DFT results

DFT (PBE) run on ZrMoN₂ (112̄0) (space group P6̄m2), 5.9 Å thick film finished: density of states N(E) averaged over approximately EF ± 0.2 eV = 0.693 states/eV per atom
SCAN run on TiSi₂, (001) thin film, thickness ≈ 11 Å finished: density of states N(E) averaged over approximately EF ± 0.2 eV = 0.542 states/eV per atom